Calculated properties

Formula, Space group, System, Method, Remark, Result
Zn4SeS3, P-43m, "Au on Zn's site, an ordered alloy", DD-RSH-CAM, "spin-orbit coupling matters here, and is left out; less sure for a partly filled d or f shell; this method missed its lab check", (+/0) defect level above the top of the valence band 0.55 eV; (+/0) defect level below the bottom of the conduction band 3.15 eV; (0/−) defect level above the top of the valence band 1.32 eV; (0/−) defect level below the bottom of the conduction band 2.38 eV
(CH3)2NNH2 adsorbed on Ru(0001) precovered with 1.9 (MeCp) per nm², -, 1.59 nm² cell, optB88-vdW//rev-vdW-DF2, the same calculation in rev-vdW-DF2 missed its lab check on clean surfaces, adsorption energy ΔE_ads (exothermic negative) -1.32 eV
Si–H oxidation in Si(SiH3)3–H (Si cluster model) by H2O2(aq), -, "no further explicit waters, etchant at 1 mol/L, one-step oxidation", PBE0-D3(BJ)/SMD//B3LYP-D4, "this method missed its lab check; the change with temperature is unreliable; a closed shell was kept, though an open one is lower; B3LYP-D4 and ωB97M-V disagree, so the saddle may be misplaced", per-bond log10 TST rate (rate in s⁻¹) for 1 M etchant at T = 80 °C -9.1
WZ Al0.67Sc0.33N(0001) between (0001)-oriented ruthenium plates with no voltage across them, -, "8 cation planes thick, ordered alloy with zigzag chains of the rarer cation, hcp Ru strained to fit the film, abrupt single-domain model, with 1/3 N added for each outermost cation at its top interface, at the top electrode", LDA on r²SCAN+rVV10 geometries, the same calculation in r2SCAN+rVV10 missed its lab check; includes any change in the interface's bonding, switching-induced shift of the electron injection barrier (P away from minus toward the electrode) 0.06 eV
MgZnSe2, "P-4m2, no. 115", "Fe_Mg, chemically ordered alloy", r²SCAN+rVV10 with HSE06 band edges, less sure for a partly filled d or f shell; the host's gap may be too narrow; this method missed its lab check, (+/0) defect level above the top of the valence band 1.07 eV; (+/0) defect level below the bottom of the conduction band 1.87 eV
Ta2AlC, "P63/mmc, no. 194", "one F atom captured by the Al monovacancy, F coordination: 2 Al + 2 Ta", r2SCAN, -, lowest of the three local vibrational mode energies of F (host atoms fixed) 27 meV; second-lowest of the three local vibrational mode energies of F (host atoms fixed) 31 meV; ħω_max of the three F modes (fixed host) 45 meV
HZO, "Pc, no. 7", "(v_O + v_O) complex, on the O site with 2 Hf + 2 Zr neighbours at a mean 2.19 Å and the O site with 2 Hf + 2 Zr neighbours at a mean 2.19 Å, net spin 1 μB at charge +1 and 0 μB at charge 0, metastable configuration at charge +1", r2SCAN, such values missed their lab check, 0 K emission peak width (FWHM) for capture of a CBM electron by the +1 charge state 0.43 eV
hydroxyl-terminated α-Al2O3(0001) (15.3 μ-OH/nm²), -, "band of the antisymmetric C-H stretch of CH3 bonded to Si (6 modes per cell) at the reacting site before the step O-SiMe3* + ZnEt2 → O-ZnEt* + SiMe3Et (earlier: SiMe3(NMe2) binds at O-H and loses NMe2 as HNMe2), computational cell 1.4 nm² in area", r²SCAN+rVV10, such values missed their lab check in r2SCAN+rVV10, harmonic frequency ω of the band's lowest-frequency mode 3071 cm^-1; ν̃_harm of the band's highest-wavenumber component 3098 cm^-1
activated complex for chlorine diffusion into the (111) face of copper, -, "2.0 Cl atoms/nm², between the most stable surface site and the most stable site 2.15–4.3 Å below the surface", rev-vdW-DF2, "a whole plane shifted sideways, so it may depend on the slab's size; the saddle leads to a state with a displaced host atom", vertical offset of Cl above the highest atoms of the clean substrate -2.09 angstrom; shortest Cl–Cu distance 2.31 angstrom
NbSi2, P6222, "cleavage on the (0001) plane, C40 structure", r2SCAN, this method missed its lab check; r2SCAN probably overstates the clean faces' magnetism; leaves out plastic flow and lattice trapping, ideal brittle (Griffith) fracture toughness under mode I loading 1.39 MPa m^0.5
the N-terminated rock-salt TaN(111) / Si-terminated fluorite CoSi2(111) junction, -, "listed from the bottom up, matched at 13:9 surface cells, strained by up to 0.3%, each crystal's close-packed rows turned from the last one's by 14°", PBEsol, the same calculation in r2SCAN missed its lab check; an idealized interface; a layer is distorted or partly rebuilt; this functional has a lower form; counted to the lower form of the bare face, work of adhesion per unit area for CoSi2 atop TaN 0.92 J/m^2
"In-Ga-Zn oxide (amorphous, 2:1:2 metal atomic ratio)", -, "O atom (bonded to 2 In and 2 Zn; 2.80 Å from the defect) at an O vacancy with one H 3.5 Å away (charge -1; as H on metal; the missing O was bonded to 2 In and 1 Zn; the metals nearest to the vacant site are In at 1.6 Å, Zn at 1.7 Å, Zn at 1.8 Å, In at 3.6 Å and Zn at 4.0 Å)", r2SCAN, "such values missed their lab check; a learned potential made the glass; metals trap two of the electrons, and in HSE06 such forms are almost never as stable as charge +1", ¹⁷O quadrupole coupling constant (C_Q) -1.39 MHz; asymmetry parameter η of the electric field gradient tensor 0.39